Calculated properties

cubic CoCuAl2 (Fm-3m, #225)
functional: DFT (r2SCAN)
average DOS within approximately ±0.2 eV of the Fermi level: 0.507 states/eV per atom
⟨v_F⟩: 5.613 10⁵ m/s
G_Hill: 75.22 GPa
Hill-averaged Young's modulus: 196.0 GPa
second-order elastic constant C11: 210.6 GPa
second-order elastic constant C12: 142.9 GPa

hcp Y (P63/mmc), +1% biaxial strain in the (0001) plane
functional: DFT-PBE
average DOS within approximately ±0.2 eV of the Fermi level: 1.909 states/eV per atom
⟨v_F⟩: 2.684 10⁵ m/s

hexagonal Pt3Ir (P-6m2, #187), at the lattice parameters of Ru3Ir
functional: DFT (r2SCAN)
average DOS within approximately ±0.2 eV of the Fermi level: 1.485 states/eV per atom
⟨v_F⟩: 3.418 10⁵ m/s
ħω_p (directional average): 7.315 eV
basal-plane Drude plasma energy ħω_p: 7.377 eV
c-axis Drude plasma frequency: 7.188 eV
ρ_0λ averaged over transport directions: 4.858 10⁻¹⁶ Ω m²

orthorhombic WTiN (Pmn2_1, #31)
functional: DFT-PBEsol
average DOS within approximately ±0.2 eV of the Fermi level: 0.490 states/eV per atom
G_Hill: 154.7 GPa
Hill-averaged Young's modulus: 393.6 GPa
ħω_p (directional average): 4.664 eV
ρ_0λ averaged over transport directions: 10.79 10⁻¹⁶ Ω m²
Hill-averaged Poisson ratio: 0.273

tetragonal Cu2RhPt (I4/mmm, #139)
functional: WC+SOC
average DOS within approximately ±0.2 eV of the Fermi level: 1.435 states/eV per atom
⟨v_F⟩: 2.408 10⁵ m/s

cubic LuIn3 (Pm-3m, #221)
functional: DFT (LDA)
average DOS within approximately ±0.2 eV of the Fermi level: 0.429 states/eV per atom

AlNbCO (P3m1)
functional: DFT-PBEsol
average DOS within approximately ±0.2 eV of the Fermi level: 0.207 states/eV per atom
⟨v_F⟩: 3.694 10⁵ m/s
G_Hill: 61.69 GPa
Hill-averaged Young's modulus: 163.4 GPa
second-order elastic constant C11: 296.7 GPa
second-order elastic constant C12: 132.0 GPa

L12 ScAl3 (Pm-3m), -4.5% biaxial strain in the (110) plane
functional: DFT-PBEsol
average DOS within approximately ±0.2 eV of the Fermi level: 0.326 states/eV per atom
⟨v_F⟩: 6.772 10⁵ m/s
ħω_p (directional average): 5.771 eV
ρ_0λ averaged over transport directions: 12.66 10⁻¹⁶ Ω m²
strain energy E_s: 49.65 meV/atom
mean biaxial stress (tension positive): -11.25 GPa

tetragonal Ta2CuAl5 (P4/mmm, #123)
functional: PW91
average DOS within approximately ±0.2 eV of the Fermi level: 0.514 states/eV per atom

tetragonal CaNi2P2 (I4/mmm, #139)
functional: DFT-PBEsol
average DOS within approximately ±0.2 eV of the Fermi level: 0.425 states/eV per atom
G_Hill: 81.70 GPa
Hill-averaged Young's modulus: 203.0 GPa
second-order elastic constant C11: 249.7 GPa
second-order elastic constant C12: 52.91 GPa
second-order elastic constant C13: 85.32 GPa

AuIn2 (Fm-3m), at 3 GPa
functional: DFT-PBEsol
average DOS within approximately ±0.2 eV of the Fermi level: 0.331 states/eV per atom
⟨v_F⟩: 11.65 10⁵ m/s
G_Hill: 24.42 GPa
Hill-averaged Young's modulus: 67.09 GPa
second-order elastic constant C11: 115.1 GPa
second-order elastic constant C12: 75.13 GPa

trigonal VZr2CN2 (P3m1, #156)
functional: DFT-PBEsol
average DOS within approximately ±0.2 eV of the Fermi level: 0.394 states/eV per atom
G_Hill: 167.4 GPa
Hill-averaged Young's modulus: 415.2 GPa
second-order elastic constant C11: 469.9 GPa
second-order elastic constant C12: 133.1 GPa
second-order elastic constant C13: 184.6 GPa